Calculated properties

Formula; Space group; System; Functional; Remark; Result
Zr3TaSi3Ge; #6; -; PBEsol; doubtful: the cells may differ in a second way, such as a distortion that only some of them made, so their differences needn't come from the stated change; electronic density of states near the Fermi level (within about 0.2 eV) 0.397 states/eV per atom
alpha-stannous oxide; -; biaxial ε_∥ = -0.75%, (001) plane; LDA (VWN); -; electronic density of states near the Fermi level (within about 0.2 eV) 0.038 states/eV per atom
R8 germanium; #148; -; r2SCAN; -; electronic density of states near the Fermi level (within about 0.2 eV) 0.096 states/eV per atom
Fe5Co2Pt2Ni; P4/mmm; +2% uniaxial strain along [110]; PBEsol; -; "electronic density of states near the Fermi level (within about 0.2 eV) 0.825 states/eV per atom; spin polarization around the Fermi energy -55.97 %; largest local spin magnetic moment μ_spin 2.764 μ_B; E_strain 2.808 meV atom⁻¹; tension-positive uniaxial stress 4.027 GPa"
CuZrHf; #107; -; PBEsol; -; "electronic density of states near the Fermi level (within about 0.2 eV) 0.536 states/eV per atom; average Fermi velocity 4.077 10⁵ m/s"
Y2NiO4; #139; -; PBEsol; -; "electronic density of states near the Fermi level (within about 0.2 eV) 0.230 states/eV per atom; spin polarization around the Fermi energy -58.33 %; largest local spin magnetic moment μ_spin 0.423 μ_B"
PbH4; #63; -; LDA; -; electronic density of states near the Fermi level (within about 0.2 eV) 0.146 states/eV per atom
Mn2CrSi; #225; -; LDA; -; "electronic density of states near the Fermi level (within about 0.2 eV) 0.859 states/eV per atom; average Fermi velocity 2.295 10⁵ m/s"
Ag2LaLi; #123; -; rSCAN; -; "electronic density of states near the Fermi level (within about 0.2 eV) 0.644 states/eV per atom; average Fermi velocity 5.304 10⁵ m/s"
AlCu6Ge; #25; biaxial ε_∥ = +2%, (100) plane; r2SCAN; -; "electronic density of states near the Fermi level (within about 0.2 eV) 0.278 states/eV per atom; E_strain 7.448 meV atom⁻¹; average in-plane normal stress (+ tensile, − compressive) 4.642 GPa"
Al2Nb; #139; in the MoAl2 lattice; PBEsol; -; "electronic density of states near the Fermi level (within about 0.2 eV) 1.046 states/eV per atom; average Fermi velocity 3.301 10⁵ m/s"
ReMoS2Se2; #187; -; LDA; -; electronic density of states near the Fermi level (within about 0.2 eV) 0.382 states/eV per atom